Calculated properties

At the DFT (r2SCAN) level, RaSrCaFeS₆ (#216) (spins alternating (111) planes) shows a magnetization M of 0.00 μB/atom. According to HSE06+D3, C₄Cl₆ (#166) (at 4.5 GPa) (remark: doubtful) has an electron effective mass m* of 1.08 mₑ.